{"compound": "LiInTe2", "space_group": "P-3m1", "method": "GGA-PBEsol", "bulk modulus [GPa]": 36}